Calculations on a Ge-site vacancy (V_Ge) in zinc blende SiGe (an ordered alloy, charge 0, atom: Si with 3 Ge at 2.43 to 2.56 Å and 1 Si at 2.95 Å, 2.0 Å from the defect) with r2SCAN meta-GGA (remark: metastable, as the same atoms form a lower defect) yield a ground-state q_Bader(Si) of 0.22 e.